Simulation summary

compound; symmetry; case; functional; remark; result
a free-standing (111) film of 5 cation layers cut from polar orthorhombic (Pca21) ZrO2; -; polar axis c, in-plane lattice relaxed, with areas as cut, bare; one-shot HSE06 on r2SCAN+rVV10 orbitals and geometries; "not checked against measurements; the k-mesh can miss a band edge"; "IP of the P+ surface 6.46 eV; ionization potential (IP) of the negative polar face 8.03 eV; EA (positive polar face) 2.39 eV; P− surface electron affinity 3.96 eV; calculated band gap E_g (counting any surface states) 4.07 eV"
the gas-phase ion-pair formation e⁻ + TaF2Cl2 → TaFCl2⁺ + F⁻ + e⁻; -; -; r2SCAN-D4//ωB97X-D3(BJ); not checked against measurements; reaction threshold energy from thermochemistry at 0 K 10.34 eV
free pair of neutral germanium and bismuth atoms; -; lowest state identified, spin-unrestricted SCF; scalar-relativistic LDA; unlike r2SCAN's; net unpaired electron count at an internuclear distance of 0.6 Å 1
bare Ru(0001) slab; -; "surface Ru atom (bonded to H and 9 Ru, and to Si of the adsorbate; 0.1 Å above the adsorbate-free surface's top heavy atom; one of 3 alike) beside the adsorbed product of the step SiH3* → SiH2* + H* (earlier: SiH4 dissociates at its bond to H), adsorbed at a surface density of 0.99 × 10¹⁴ per cm²"; RPBE ΔSCF on r2SCAN+rVV10 geometries; "its lab check passed, but had no case like this; the product may have lower forms"; "Ru 3d5/2 core-level binding energy relative to E_F (calibrated against one experimental peak) 279.67 eV; Ru 3d5/2 binding energy shift relative to the substrate peak -0.33 eV"
reaction cyclo[CH(SiH3)CHCHCHCH]* → cyclo[CH(SiH2)CHCHCHCH]* + H* on Si-terminated NiSi2(111); -; -; optB88-vdW//rev-vdW-DF2; not checked against measurements; energy of reaction with all species adsorbed separately -0.48 eV
YAG (yttrium aluminum garnet); Ia-3d; Ta atom occupying an Al lattice site, Wyckoff 16a site, 6-fold coordinated by O, mean neighbour distance 1.92 Å; r2SCAN with HSE06 band edges; -; "zero-phonon line energy E_ZPL for capture of a hole by the defect with charge +1 4.71 eV; Franck–Condon relaxation energy on hole trapping by the +1 charge state 1.24 eV; mean phonon energy E_ph for capture of a hole by the +1 charge state 84 meV; Huang–Rhys factor S (lower bound, hole capture, q = +1) 14.7; classical activation energy for non-radiative capture of a hole by the defect with charge +1 2.43 eV; full width at half maximum of the emission band at 300 K for hole capture at charge +1 0.79 eV"
amorphous indium gallium oxide with an atomic In:Ga ratio of 1:1; -; defect-free, melt-quenched sample 4; r2SCAN ΔSCF; "such values missed their lab check; a learned potential made the glass"; "change in the average core-level separation E_b(O 1s) − E_b(In 3d) compared with the In2O3 crystal 0.10 eV; change in the site-averaged binding-energy spacing ΔE_B(O 1s − Ga 2p) on going from crystalline β-Ga2O3 to the sample -0.27 eV"
Mg in place of one Ta atom in the top plane of the Ta(110) surface; -; -; r2SCAN+rVV10 on rescaled rev-vdW-DF2 geometries; the same calculation in rev-vdW-DF2 missed its lab check on pure metals; "energy to replace one tantalum atom with magnesium using the elemental solids as reservoirs -0.11 eV; energy of segregation from the corresponding site 4.6 Å deep to this site (negative if favorable) -1.20 eV"
m-hafnia; -; Cr atom occupying a Hf lattice site; HSE06; this method missed its lab check on levels; emission FWHM at 300 K for electron capture in charge state 0 0.76 eV
HCOO adsorbed on Mo(111); -; A = 1.2 nm²; rev-vdW-DF2; -; "work function at a coverage of 0.8 per nm² 3.99 eV; mean Bader charge per adsorbate at 0.8 per nm² -0.76 e; work function at a coverage of 2.5 per nm² 3.56 eV; mean Bader charge per adsorbate at 2.5 per nm² -0.77 e; work function at a coverage of 5.0 per nm² 3.13 eV; mean Bader charge per adsorbate at 5.0 per nm² -0.75 e"
amorphous SiO2 with 4.1×10¹⁴ OH/cm²; -; reaction O-H* + MoOCl4 → O-MoOCl3* + HCl, supercell area of 1.45 nm²; r2SCAN+rVV10; "one patch of a glass that a learned potential made; the slab has a lower form"; "H–Cl separation at the saddle point for the bond that forms 1.79 Å; Mo–O separation at the saddle point for the bond that forms 2.05 Å; O–H separation at the saddle point for the bond that breaks 1.05 Å; Mo–Cl separation at the saddle point for the bond that breaks 2.80 Å; lower limit of the transition-state imaginary frequency 129 cm-1; zero-point energy of the transition state less that of the separated reactants -0.10 eV"
gas-phase dissociative electron attachment e⁻ + GeMeF3 → GeMeF2⁻ + F; -; -; r2SCAN-D4//ωB97X-D3(BJ); not checked against measurements; reaction threshold energy from thermochemistry at 0 K 3.07 eV